Within mBJ, Au substituting for Nb in LiNbO2 in P63/mmc (1 in 8) (remark: doubtful) is found to have a calculated widest band gap in the vicinity of the Fermi level of 0.421 eV.